Q: What does HSE06 ΔSCF on r²SCAN geometries give for an O atom (of a hydroxyl; neighbours Zn at 2.02 Å (which has 4 O), In at 2.21 Å (6 O), Zn at 2.26 Å (5 O); H at 0.970 Å; 0.97 Å from the defect) at interstitial H (charge +1; as a hydroxyl; nearest metals Zn at 2.5 Å, Zn at 2.7 Å, Zn at 2.8 Å, In at 2.9 Å and Ga at 3.6 Å) in amorphous In-Ga-Zn-O (In:Ga:Zn = 4:2:3) (remark: a learned potential made the glass; without the cell's charged background, about 0.2 eV higher per unit of positive charge)?
A: The O 1s chemical shift in binding energy, referenced to the average of all O sites in the defect-free film is 1.61 eV.

Q: What does r²SCAN give for Sn substituting for Cu at the (211) twin boundary in θ-CuAl2 (substituting for Cu 2.8 Å from the boundary plane, one solute atom per 0.74 nm²) (remark: not checked against measurements; a lower, rearranged form isn't counted)?
A: The solute segregation energy, referenced to a substitutional site in bulk CuAl2 (negative values favour segregation) is 0.39 eV.

Task: estimate the GGA-PBEsol result for wurtzite-structure Al0.67Sc0.33N containing 8.33 at.% calcium and 8.33 at.% silicon relative to total cations (zero stress, single Al24Sc16Si4Ca4N48 SQS, monodomain state) (remark: the same calculation in r2SCAN+rVV10 missed its lab check).
Answer: piezoelectric coefficient d33 37.9 pm/V, piezoelectric coefficient d31 -13.3 pm/V, piezoelectric coefficient d15 -3.1 pm/V and d33,f (clamped film, along c) 17.40 pm/V

Task: estimate the PBE0-D3(BJ)//ωB97X-D3(BJ) result for the gas-phase dissociative electron attachment e⁻ + HtBu-amd → tBu-amd + H⁻ (parent molecule: N,N'-di-tert-butylacetamidine) (remark: not checked against measurements).
Answer: thermochemical reaction threshold ΔE(0 K) 3.47 eV

Q: What does LAK on r²SCAN geometries give for an O atom (bonded to 3 In; 1.60 Å from the defect) at an O vacancy holding two H (charge +2; as one H on metal and a hydroxyl; the missing O was bonded to 2 In and 1 Zn; nearest metals Zn at 1.9 Å, In at 2.0 Å, In at 2.3 Å, In at 3.2 Å and In at 3.4 Å) in amorphous In-Zn-O with In:Zn = 1:1 (remark: such values missed their lab check; a learned potential made the glass)?
A: The ¹⁷O NMR quadrupolar coupling parameter C_Q is 3.76 MHz.

Q: What does GGA-PBEsol give for a substitutional Nb impurity at the In site (NbIn) in zinc-blende InP (space group #216) (charge state +2) (remark: from a small supercell, whose images affect the defect strongly)?
A: The isotropic on-site force constant of Nb is 16.3 eV/Å².

Task: estimate the r²SCAN result for a Si dangling bond (backed by three Si, a centre of the Pb family) near the interface of HfO2 over a SiO2 interfacial layer on Si(110) (0.9 Å into the Si from interface 1, the upper (110) face of Si against SiO2, total charge 0, reaction: Si• + H2 → Si-H + H) (remark: one path at one site in one model; the released atom ends up bonded, not free; the same calculation in HSE06 missed its lab check).
Answer: forward energy barrier 1.34 eV, barrier height for the reverse reaction 0.94 eV and energy change of the reaction (products minus reactants) 0.40 eV

Q: What does ωB97M-V//ωB97X-D3(BJ) give for the reaction SnCl2(C2H4)(g) + e⁻ → SnCl2⁻(g) + C2H4⁺(g) + e⁻ (remark: not checked against measurements)?
A: The thermochemical reaction threshold ΔE(0 K) is 8.98 eV.